First-principles data

| compound | space group | system | method | remark | result |
|---|---|---|---|---|---|
| (010)-oriented C1 Ge2 Si5 surface | Cm, no. 8 | 7.3 Å thick layer | HSE06 | - | valence band maximum below the vacuum level 5.06 eV |
| Fe11RuSi2 | Pm | middle pair | PBEsol | - | density of states N(E) averaged over approximately EF ± 0.4 eV 0.909 states/eV per atom; spin polarization P close to the Fermi level 21.60 %; total spin moment ms of the cell 45.96 μ_B; maximum local spin moment 2.431 μ_B; pair interaction energy E_int (negative values indicate attraction) 0.018 eV |
| (010)-oriented Au1 Sb1 Se3 Sr1 surface | P2_1/m, no. 11 | 4.0 Å thick layer | r2SCAN | - | work function 4.90 eV |
| (010)-oriented Cu1 La1 Pd1 Sn2 surface | P2_1/m, no. 11 | 6.7 Å thick layer | HSE06 | doubtful: it includes the strain energy of another functional's geometry | surface energy σ 1.12 J m-2 |
| (110)-oriented Ga1 Hf1 Ni2 surface | Fm-3m, no. 225 | 6.4 Å thick layer | PBEsol | - | work function 4.05 eV |
| Pb1 Sn3 Ti12 | Imm2, no. 44 | - | r2SCAN+rVV10 | - | density of states N(E) averaged over approximately EF ± 0.4 eV 1.034 states/eV per atom; mixing enthalpy with respect to Cmcm Ti3Sn and Cmcm Ti3Pb 0.377 meV/atom |
| Ba2 Cu4 Ge1 Sb3 | P-4m2, no. 115 | neutral antisite antimony on the copper sublattice (site 1 of 3), relative to the pure elements, supercell of 30 atoms | HSE06 | doubtful: it includes the strain energy of another functional's geometry | formation energy E_f 1.62 eV |
| (101)-oriented Au2 Ti1 surface | I4/mmm, no. 139 | 9.5 Å thick layer | vdW-DF2 | - | density of states N(E) averaged over approximately EF ± 0.2 eV 0.926 states/eV per atom; spin polarization P close to the Fermi level 13.75 %; maximum local spin moment 0.645 μ_B |
| Ge3N4 | I41/amd | - | N12-SX | - | calculated maximum bandgap in the neighbourhood of the Fermi energy 3.601 eV; calculated HOMO-LUMO energy gap ΔEHL 3.601 eV |
| Li2 Mg1 N2 Zn1 | R3m, no. 160 | neutral antisite zinc on the nitrogen sublattice (next to 4 Li, 3 Mg and 1 Zn), supercell size: 24 atoms | PBEsol | doubtful | total spin moment ms of the cell 0.458 μ_B; maximum local spin moment 0.065 μ_B |
| (110)-oriented Ag1 Al1 Au2 surface | P4/mmm, no. 123 | 6.6 Å thick layer | LDA (VWN) | doubtful | density of states N(E) averaged over approximately EF ± 0.2 eV 0.284 states/eV per atom |
| (001)-oriented In4 La1 Ru1 surface | Pmma, no. 51 | 22.2 Å thick layer | PBEsol | - | density of states N(E) averaged over approximately EF ± 0.2 eV 0.544 states/eV per atom |
| Pd13 Tl9 | P-3m1, no. 164 | - | HSEsol | - | density of states N(E) averaged over approximately EF ± 0.4 eV 0.280 states/eV per atom |
| Ni1 Si2 Y1 Zn1 | I-4m2, no. 119 | - | MACE-MPA-0 (machine-learned potential) | - | volume per atom 16.0 Å³ per atom |
| Ti2Ta2C3 | C2/m | (001) surface, 5.2 Å film | PET-OMAD-S (machine-learned potential) | - | surface energy σ 2.24 J m-2 |
| BaNi2Sn2O7 | I4/mmm | neutral Sn vacancy, 24-atom cell | r2SCAN | not the ground state | density of states N(E) averaged over approximately EF ± 0.4 eV 0.312 states/eV per atom; spin polarization P close to the Fermi level 8.44 %; total spin moment ms of the cell 4.264 μ_B; maximum local spin moment 1.057 μ_B |